compound & system & theory & remark & core-level Si 2p3/2 binding energy (from the vacuum level of the adsorbate-free surface, calibrated to one measured line) [eV] & core-level Si 2p3/2 binding-energy shift (relative to the substrate's own line) [eV] \\
\hline
pristine p(2×2)-reconstructed Si(100) with buckled dimers & Si atom (in C4H12NSi; bonded to 2 H and N, and to Si of the surface) of reacted SiH2(NEt2)2 (split into C4H12NSi (on Si) and C4H10N (on Si)), coverage 0.42 × 10¹⁴ cm⁻² & PBEsol ΔSCF on r2SCAN+rVV10 geometries & its lab check passed, but had no case like this; other products may be lower & 106.05 & 1.71 \\